First-principles data

At the HSE06 hybrid DFT level, Zn5Cd3S2Se4Te2 in Cm shows an E_mix (ref. Cd4SSe2Te and Zn4SSe2Te, both Amm2) of 17.50 meV per atom.